With r2SCAN+rVV10, we obtain for the reaction Si-O + HCl → Si-Cl + H-O of one molecule with one Si-O bond in methyl-terminated OSG (SiCOH) with Me/Si ≈ 0.67 (Si27C18O45H54 cell) (in the transition state, for a 1.62 Å bond chosen as representative, where the Si under attack is bound to 3 O and 1 C and the departing O to 2 Si at 150° to the bond) (remark: the glass is a bond-switching model) a Si–O distance for the scissile bond (attacked to departing atom) of 2.01 Å, a distance between the attacked Si and the Cl of the molecule of 2.25 Å, an interatomic distance between the reacting molecule's Cl and the migrating H of 2.31 Å and an interatomic distance between the departing O and the migrating H of 0.98 Å.